Formula, System, Method, Remark, Result
bare m-ZrO2(-111) surface, "surface Zr atom (bonded to 6 O, and to O of the adsorbate; 1.3 Å below the adsorbate-free surface's top heavy atom) beside intact adsorbed CO2, at a coverage of 0.75/nm²", r²SCAN ΔSCF on r²SCAN+rVV10 geometries, "its lab check passed, but had no case like this; less sure for a transition metal in a compound", XPS chemical shift of Zr 3d5/2 from the substrate component 0.08 eV; initial-state contribution to the Zr 3d5/2 core-level shift relative to the substrate peak 0.01 eV; final-state term of ΔE_B(Zr 3d5/2) relative to the substrate peak 0.07 eV
fluorine-passivated Si(111) surface with one F per outermost Si atom, "Zr atom (in Cl3Zr; bonded to 3 Cl, and to 2 F of the surface) of reacted ZrCl4 (split into Cl3FZr (with F from the slab, on F) and Cl (on Si)), at a coverage of 0.87/nm²", HSE06 ΔSCF on r²SCAN+rVV10 geometries, "not checked against measurements; an idealized termination; other products may be lower; less sure, as electrons probably drifted into a level that the hole pulls down; less sure for a transition metal in a compound", "Zr 3d5/2 XPS peak shift in binding energy, referenced to Zr with 4 bonded Cl neighbours in ZrCl4 vapour -0.53 eV"